| compound | case | functional | remark | result |
|---|---|---|---|---|
| reaction CoCp(CO)2* → Co(CO)2* + (Cp)* on Si-terminated CoSi2(111) precovered with 2.0 (Cp) per nm² | 1.49 nm² cell | rev-vdW-DF2 | this method missed its lab check on clean surfaces' barriers; the layer rearranges into a higher form than its reference, and a lower one may exist; the search may have missed a lower arrangement of the layer; DFT didn't follow the whole path | intrinsic activation energy of the surface step, from the adsorbed reactant 1.31 eV |
| reaction MoCp2Cl2* → Mo(cyclo[CCHCHCHCH])CpCl2* + H* on Mo(110) precovered with 24.0 B per nm² | 1.75 nm² cell | r2SCAN+rVV10//rev-vdW-DF2 | the same calculation in rev-vdW-DF2 missed its lab check on clean surfaces' barriers; the barrier may be too high, as the path starts above the reactants' lowest state; the search may have missed a lower arrangement of the layer; further bonds break past the saddle | intrinsic activation energy of the surface step, from the adsorbed reactant 1.55 eV; transition-state energy referenced to the vapor-phase reactant -0.57 eV |
| reaction H2* → 2 H* on Si-terminated PtSi(011) (axes b < a < c) precovered with 5.1 CH3 per nm² | 1.58 nm² cell | optB88-vdW//rev-vdW-DF2 | the same calculation in rev-vdW-DF2 missed its lab check on clean surfaces' barriers | intrinsic activation energy of the surface step, from the adsorbed reactant 0.89 eV; reverse activation energy relative to the separately adsorbed products 0.66 eV; transition-state energy referenced to the vapor-phase reactant 0.82 eV; ΔΔE_TS (covered − clean, each vs. gas phase) 0.39 eV |
| reaction cyclo[CCCHCHCHCH]* → cyclo[CCCCHCHCH]* + H* on Si-terminated tetragonal WSi2(112) precovered with 14.5 Si per nm² | 1.24 nm² cell | rev-vdW-DF2 | this method missed its lab check on clean surfaces' barriers; the surface itself rearranges; an adsorbed state may be short-lived; the barrier may be far too high, as the path may not begin at the reactant's lowest pose; the search may have missed a lower arrangement of the layer | intrinsic activation energy of the surface step, from the adsorbed reactant 2.17 eV |
| reaction SiH3CH3* → CH3* + SiH3* on Ni/Si-terminated NiSi(111) precovered with 1.9 Me-amd per nm² | 1.54 nm² cell, Me-amd: N,N'-dimethylacetamidinate | optB88-vdW//rev-vdW-DF2 | the same calculation in rev-vdW-DF2 missed its lab check on clean surfaces' barriers; the barrier may be too high, as the path starts above the reactants' lowest state; the layer rearranges into a higher form than its reference, and a lower one may exist; the search may have missed a lower arrangement of the layer; only an estimate, as no saddle converged | intrinsic activation energy of the surface step, from the adsorbed reactant 1.94 eV; transition-state energy referenced to the vapor-phase reactant 1.45 eV |
| the reaction RhCl(CO)2* → RhCl(CO)* + CO* on Al/Rh-terminated RhAl(110) precovered with 15.8 Rh per nm² | 1.01 nm² cell | optB88-vdW//rev-vdW-DF2 | the same calculation in rev-vdW-DF2 missed its lab check on clean surfaces' barriers; the surface itself rearranges | intrinsic activation energy of the surface step, from the adsorbed reactant 0.20 eV; transition-state energy referenced to the vapor-phase reactant -3.81 eV |
| the reaction Ti(CH3)2Cp2* → Ti(CH3)Cp2* + CH3* on Si-terminated C54-TiSi2(111) precovered with 3.9 N(CH3)2 per nm² | 1.82 nm² cell | optB88-vdW//rev-vdW-DF2 | the same calculation in rev-vdW-DF2 missed its lab check on clean surfaces' barriers; the search may have missed a lower arrangement of the layer | intrinsic activation energy of the surface step, from the adsorbed reactant 0.84 eV; transition-state energy referenced to the vapor-phase reactant 0.08 eV; ΔΔE_TS (covered − clean, each vs. gas phase) 0.70 eV |
| elementary step CH2NH2* → CHNH2* + H* on the Al/Cu-terminated θ-CuAl2(101) surface | - | RPBE//rev-vdW-DF2 | - | intrinsic activation energy of the surface step, from the adsorbed reactant 1.40 eV |
| reaction Ni(dmap)2* → Ni(dmap)* + dmap* on Al/Ni-terminated NiAl(110) precovered with 1.2 dmap per nm² | 1.64 nm² cell, dmap: 1-dimethylamino-2-propoxide | RPBE//rev-vdW-DF2 | the layer has a lower arrangement that the search missed; the search may have missed a lower arrangement of the layer; DFT didn't follow the whole path; the reactant is unbound in this method, so this means little | intrinsic activation energy of the surface step, from the adsorbed reactant 0.04 eV |
| reaction Mo(HN(CH3)2)(N(CH3)2)3N* → Mo(N(CH3)2)3N* + HN(CH3)2* on Mo/N-terminated β-Mo2N(001) | - | rev-vdW-DF2 | this method missed its lab check; only an estimate, as no saddle converged | intrinsic activation energy of the surface step, from the adsorbed reactant 0.94 eV |
| C–O bond scission in cyclo[CH(O)CHCHCHCH]* to give C5H5* and O* on Ir(100) | - | RPBE//rev-vdW-DF2 | - | intrinsic activation energy of the surface step, from the adsorbed reactant 0.65 eV |
| elementary step CH2C(C)CH2* + * → CH2CC* + CH2* on Al-terminated Ni2Al3(10-11) | - | rev-vdW-DF2 | this method missed its lab check | intrinsic activation energy of the surface step, from the adsorbed reactant 1.56 eV |
| reaction Ru(Me-amd)2(CO)2* → Ru(CH3NC(CH3)NCH2)(Me-amd)(CO)2* + H* on Ru(10-15) precovered with 5.9 O per nm² | 1.69 nm² cell, Me-amd: N,N'-dimethylacetamidinate | r2SCAN+rVV10//rev-vdW-DF2 | the same calculation in rev-vdW-DF2 missed its lab check on clean surfaces' barriers; the layer rearranges into a higher form than its reference, and a lower one may exist; the search may have missed a lower arrangement of the layer | intrinsic activation energy of the surface step, from the adsorbed reactant 1.29 eV; transition-state energy referenced to the vapor-phase reactant -3.41 eV |
| decomposition of surface-bound NH3 to surface-bound NH2 and hydrogen adatom on Rh(100) | - | r2SCAN+rVV10//rev-vdW-DF2 | the same calculation in rev-vdW-DF2 missed its lab check | intrinsic activation energy of the surface step, from the adsorbed reactant 0.96 eV; transition-state energy referenced to the vapor-phase reactant -0.34 eV |
| Mo(C6H6)2* → Mo(C6H6)* + C6H6* on the Si-terminated (10-11) surface of hexagonal MoSi2 | - | RPBE//rev-vdW-DF2 | DFT didn't follow the whole path | intrinsic activation energy of the surface step, from the adsorbed reactant 1.45 eV; transition-state energy referenced to the vapor-phase reactant 1.24 eV |
| reaction RhF6* → RhF5* + F* on Si-terminated MnP-type RhSi(011) (axes b < a < c) precovered with 7.6 CH3 per nm² | 1.58 nm² cell | optB88-vdW//rev-vdW-DF2 | the same calculation in rev-vdW-DF2 missed its lab check on clean surfaces' barriers; the layer rearranges into a higher form than its reference, and a lower one may exist; the search may have missed a lower arrangement of the layer | intrinsic activation energy of the surface step, from the adsorbed reactant 0.28 eV; ΔΔE_TS (covered − clean, each vs. gas phase) 1.71 eV |